At the r2SCAN+rVV10 level, the (101) surface of Hg2CdS3 (Cc) shows a specific surface energy of 0.44 J/m².
At the r2SCAN+rVV10 level, the (211) surface of PaScTc2 (Fm-3m) shows a specific surface energy of 2.09 J/m².
At the DFT (r2SCAN) level, the (111) surface of Rb2MoO4 (Pnma) (remark: perhaps lowered by a distortion) shows a specific surface energy of 0.28 J/m².
At the r2SCAN+rVV10 level, the (331) surface of Hg2Sb2O7 (Fd-3m) (remark: may be polar) shows a specific surface energy of 1.70 J/m².
According to DFT (r2SCAN), the (100) surface of NiTi2O5 (Cmcm) has a specific surface energy of 0.88 J/m².
At the r2SCAN+U+rVV10 level, the (11-1) surface of Cr5(PO4)4 (P-1) shows a specific surface energy of 0.88 J/m².
According to r2SCAN+rVV10, the (10-14) surface of ordered MgSe0.5S0.5 (R-3m) has a specific surface energy of 0.56 J/m².
At the DFT (r2SCAN) level, the (100) surface of LiGeBO4 (I-4) shows a specific surface energy of 1.67 J/m².